With HSEsol, we obtain for CuInSn (No. 11) a N(E) within ~0.2 eV of EF of 0.246 states/eV per atom.

Calculations on Al2YZn2 (No. 139) with GGA-PBEsol yield a N(E) within ~0.2 eV of EF of 0.263 states/eV per atom, a shear modulus (VRH average) of 55.71 GPa, a Young's modulus (Voigt–Reuss–Hill average) of 138.3 GPa, an elastic constant C11 of 149.8 GPa, an elastic constant C12 of 46.72 GPa and an elastic constant C13 of 67.08 GPa.

Calculations on Fe2InMn (No. 225) with v2-sregTM yield a N(E) within ~0.2 eV of EF of 0.871 states/eV per atom, a ⟨vF⟩ of 1.391 10⁵ m/s, a spin polarisation of the electronic states near the Fermi level of 91.82 % and a largest atomic spin magnetic moment of 2.909 μB.

Calculations on As2S3Sb2 (No. 166) with r2SCAN+D3(BJ) (remark: doubtful: it relaxed to a cell whose proportions differ from the given one's by over 8%) yield a N(E) within ~0.2 eV of EF of 0.128 states/eV per atom.

With r²SCAN, we obtain for Ag2AsS3 (No. 44) a N(E) within ~0.2 eV of EF of 0.473 states/eV per atom.

Calculations on Ag4Sb2Sr (No. 166) (+1% uniaxial strain along [11-20]) with r2SCAN+SOC yield a N(E) within ~0.2 eV of EF of 0.121 states/eV per atom.

Calculations on ordered Ga0.875Al0.125 (No. 225) with LAK yield a N(E) within ~0.2 eV of EF of 0.380 states/eV per atom.

Calculations on Cu7Te (No. 225) (on the lattice of Pd7Te) with HSE12 yield a N(E) within ~0.2 eV of EF of 0.312 states/eV per atom.